| Formula | Symmetry | System | Theory | Remark | Work function [eV] |
|---|---|---|---|---|---|
| Fe₂Co₃ | - | slab model of the (0001) surface, approximately 10 Å thick, {111} in cubic notation | PBEsol+SOC | not the ground state | 5.2 |
| orthorhombic Nb₈Ir (001) surface | Fmmm | film thickness 13.7 Å | HSEsol | - | 4.7 |
| hexagonal ZrAuIn (101̄0) surface | P6̄2m | film thickness 12.4 Å | PBEsol | - | 4.0 |
| orthorhombic Ba₂SnBi₂ (001) surface | Immm | film thickness 10.2 Å | MGGAC | - | 1.1 |
| tetragonal VMo₄GeSi₂ (101) surface | I4/mcm | film thickness 6.5 Å | PBEsol | - | 4.4 |
| tetragonal CaAu₂GaAl (100) surface | P4/nmm | film thickness 8.6 Å | r2SCAN+SOC | - | 4.0 |
| tetragonal Ir₂CoZn (100) surface | I4̄m2 | film thickness 7.4 Å | PBEsol | doubtful | 5.1 |
| orthorhombic TiSiGe (010) surface | Fdd2 | film thickness 10.8 Å | PBEsol | - | 4.0 |
| tetragonal V₃Fe₂ (110) surface | P4/mmm | film thickness 6.1 Å | PBEsol | - | 4.7 |
| Sc₂Se | - | slab model of the (100) surface, ≈7 Å thick, Sc → Lu substitution at the outermost Sc sites | HSEsol | doubtful: this k-mesh is coarse for a metal | 3.4 |
| La₆In₂Sb | - | slab model of the (101̄0) surface, approximately 8 Å thick, indexed in the ordered unit cell, with Ga on the outermost In sites | PBEsol | - | 3.0 |
| Ti2VMoC4 | R3m | (11-20) surface, 6.0 Å film | r2SCAN+SOC | - | 4.0 |